crystal & theory & new Rh–P bond length in the first product [angstrom] & MBO(Rh–P) for the new bond in the first product & Hirshfeld charge of Rh in the first product [e] & d(H–Cl) of the new bond in the second product [angstrom] & Mayer bond order (MBO) of the newly formed H–Cl bond in the second product \\
\hline
reaction of RhCl3 with PH3 to form Rh(PH2)Cl2 and HCl in the gas phase & ωB97X-D3(BJ) & 2.12 & 1.39 & 0.34 & 1.28 & 0.99 \\